With DFT-LDA, we obtain for AgZnIn2 in R-3m (+1.2% biaxial strain in the (0001) plane) a mean density of states in a window of roughly ±0.2 eV centred on EF of 0.323 states/eV per atom.